First-principles data

Crystal; Symmetry; System; Method; Result
CuPt-ordered InGaAs2; R3m; Sn substituting for In, under +0.8% of biaxial strain in the (0001) plane ({111} on the underlying cubic axes), 14.3% Sn; DFT (PBE); "lattice parameter along the a axis 4.257 angstrom; lattice constant c 20.78 angstrom; average distance from the impurity site to the 4 nearest atoms 2.669 angstrom; ΔV_atom/V_atom 0.593 %"
Ge5C; P-1; -; DFT (PBE); "lattice parameter along the a axis 3.792 angstrom; b-axis lattice constant 6.629 angstrom; lattice constant c 10.14 angstrom"
Zr3Ti2Si3; P63/mcm; Ag_Ti defect, 1 in every 8 substituted; DFT (r2SCAN); "lattice parameter along the a axis 7.797 angstrom; lattice constant c 5.351 angstrom; average distance from the impurity site to the 8 nearest atoms 2.792 angstrom; ΔV_atom/V_atom 0.519 %"
cubic perovskite CsMgF3; -; -; DFT (PBEsol); "lattice parameter along the a axis 4.176 angstrom; theoretical density 4.883 g/cm³; mean distance to the closest neighbouring atom 2.261 angstrom; mean separation ⟨d⟩ between magnesium and its 6 closest neighbors 2.088 angstrom"
InAlSbAs; Pmm2; -; DFT (PBE); "lattice parameter along the a axis 4.345 angstrom; b-axis lattice constant 4.392 angstrom; lattice constant c 6.203 angstrom; theoretical density 4.748 g/cm³; mean distance to the closest neighbouring atom 2.615 angstrom; mean separation ⟨d⟩ between aluminum and its 4 closest neighbors 2.611 angstrom"
Ti2VS4Se2; P3m1; I substituting for Se (site 2 of 2), 1 in 8; PBE+D3(BJ); "lattice parameter along the a axis 3.374 angstrom; lattice constant c 17.13 angstrom; average distance from the impurity site to the 3 nearest atoms 2.769 angstrom; ΔV_atom/V_atom 2.737 %"
tetragonal WSi2; I4/mmm; Ga substituting for Si, 5.56% Ga; DFT (PBEsol); "lattice parameter along the a axis 3.205 angstrom; lattice constant c 7.860 angstrom; average distance from the impurity site to the 10 nearest atoms 2.639 angstrom; ΔV_atom/V_atom 0.608 %"
GeSi7; R3; -; DFT (PBEsol); "lattice parameter along the a axis 9.394 angstrom; lattice constant c 5.745 angstrom"